Calculated properties

C<sub>3</sub>NbTa<sub>2</sub> (space group Cmcm) by GGA-PBEsol => computed E<sub>g</sub> 0.00 eV
CdGeTeO6 (space group P312) by r²SCAN => computed E<sub>g</sub> 2.66 eV